Calculated properties

formula & space group & case & theory & remark & result \\
\hline
Ti₆O & P-31c & biaxially strained by +2% in the (0001) plane & PBEsol+DMFT & - & largest paramagnetic-state d-shell local moment at long times 0.083 μ_B; highest instantaneous on-site magnetic moment of the d electrons 1.653 μ_B; QP mass enhancement 1.242 \\
CaFeOS & Cmc2₁ & - & GAM & doubtful: it includes the strain energy of another functional's geometry & heat of formation -1.34 eV/atom \\